DFT results

orthorhombic (Pca2_1) HfO2(001) ferroelectric capacitor with W(110) electrodes at zero bias, 8 cation layers thick, bcc W strained to match the film, single domain with abrupt interfaces, polarization relative to cubic fluorite
functional: LDA on r2SCAN+rVV10 geometries
remark: not checked against measurements
Ez in the film (+z along the out-of-plane polarization): 2.5 MV/cm

orthorhombic (Pca2_1) ZrO2(001) ferroelectric capacitor with W(110) electrodes at zero bias, 8 cation planes thick, bcc W strained to fit the film, abrupt single-domain model, polarization counted from cubic fluorite, with 1 O removed for each outermost cation at its top interface, polarized toward the top interface
functional: r2SCAN+rVV10
remark: not checked against measurements
Ez in the film (+z along the out-of-plane polarization): -5.1 MV/cm

short-circuited TaN(111)/Pca2_1-Hf0.5Zr0.5O2(001)/TaN(111) heterostructure with each electrode terminated by its Ta plane, abrupt monodomain MFM stack, ordered alloy of 10 cation layers, rs-TaN strained to the ferroelectric's lattice, P with respect to cubic fluorite
functional: TASK on r2SCAN+rVV10 geometries
remark: not checked against measurements; an electrode reconstructed
Ez in the film (+z along the out-of-plane polarization): 3.9 MV/cm

a shorted capacitor of polar (Pca21) Hf0.5Zr0.5O2 (001) between Mo(110) electrodes, 8 cation planes thick, ordered alloy, bcc Mo strained to fit the film, abrupt single-domain model, polarization counted from cubic fluorite, with W in place of all the outermost cations and 1 O added for each outermost cation at its top interface, polarized away from the top interface
functional: LDA on r2SCAN+rVV10 geometries
remark: not checked against measurements; the film became distorted at an interface
Ez in the film (+z along the out-of-plane polarization): -5.3 MV/cm

wurtzite-type Al0.67Sc0.33N(0001) capacitor with Ti-terminated TiN(111) electrodes at zero bias, 8 cation planes thick, ordered alloy with zigzag chains of the rarer cation, rock-salt TiN strained to fit the film, abrupt single-domain model, with 1/3 N removed and 1/3 O added for each outermost cation at its top interface, polarized toward the top interface
functional: PBEsol on r2SCAN+rVV10 geometries
remark: not checked against measurements; the electrode is strained by up to 5.6%
Ez in the film (+z along the out-of-plane polarization): 0.9 MV/cm

wurtzite-type Zn0.67Mg0.33O(0001) capacitor with N-terminated VN(111) electrodes at zero bias, thickness = 8 cation planes, lower-concentration cation in ordered zigzag chains, misfit strain applied to the rock-salt VN electrodes, abrupt interfaces and a single domain assumed
functional: PBEsol on r2SCAN+rVV10 geometries
remark: not checked against measurements; an electrode reconstructed; a band edge may be pinned at the Fermi level
Ez in the film (+z along the out-of-plane polarization): 2.2 MV/cm

orthorhombic (Pca2_1) ZrO2(111) ferroelectric capacitor with Ru(0001) electrodes at zero bias, 6 cation planes thick, hcp Ru strained to fit the film, abrupt single-domain model, polarization counted from cubic fluorite, with 1/2 O removed and 1/2 N added for each outermost cation at its top interface, polarized toward the top interface
functional: RPBE on r2SCAN+rVV10 geometries
remark: not checked against measurements
Ez in the film (+z along the out-of-plane polarization): -0.8 MV/cm

orthorhombic (Pca2_1) ZrO2(001) ferroelectric capacitor with Mo(110) electrodes at zero bias, 8 cation planes thick, bcc Mo strained to fit the film, abrupt single-domain model, polarization counted from cubic fluorite, with 1 O removed for each outermost cation at its top interface, polarized away from the top interface
functional: PBEsol on r2SCAN+rVV10 geometries
remark: not checked against measurements
Ez in the film (+z along the out-of-plane polarization): 1.0 MV/cm

shorted capacitor of wurtzite Al0.67Sc0.33N (0001) on Ti-ended TiN(111) and under W(110), 8 cation planes thick, ordered alloy with zigzag chains of the rarer cation, rock-salt TiN and bcc W strained to fit the film, abrupt single-domain model, polarized away from the top interface
functional: TASK on r2SCAN+rVV10 geometries
remark: not checked against measurements; the bottom electrode is strained by up to 5.6%
Ez in the film (+z along the out-of-plane polarization): 4.5 MV/cm

zero-bias (short-circuit) FE-Hf0.5Zr0.5O2(001) (Pca2_1) capacitor with two NiO2-terminated LaNiO3(001) contacts, 8 cation planes thick, ordered alloy, cubic perovskite LaNiO3 strained to fit the film, abrupt single-domain model, polarization counted from cubic fluorite
functional: LDA on r2SCAN+rVV10 geometries
remark: not checked against measurements; the electrode is strained by up to 6.2%; an electrode reconstructed; a band edge is near the Fermi level in r2SCAN+rVV10, so carriers may spill into the film
Ez in the film (+z along the out-of-plane polarization): 0.0 MV/cm

short-circuited TaC(111)/Pca2_1-HfO2(001)/TaC(111) heterostructure with each electrode terminated by its C plane, 8 cation planes thick, rock-salt TaC strained to fit the film, single domain, polarization counted from cubic fluorite
functional: TASK on r2SCAN+rVV10 geometries
remark: not checked against measurements; an electrode reconstructed; an interface reacted
Ez in the film (+z along the out-of-plane polarization): 5.5 MV/cm

a shorted capacitor of wurtzite Al0.67Sc0.33N (0001) between Pt(111) electrodes, 8 cation planes thick, ordered alloy with zigzag chains of the rarer cation, fcc Pt strained to fit the film, abrupt single-domain model, with Ga in place of all the outermost cations at its top interface, polarized away from the top interface
functional: PBEsol on r2SCAN+rVV10 geometries
remark: not checked against measurements
Ez in the film (+z along the out-of-plane polarization): 3.1 MV/cm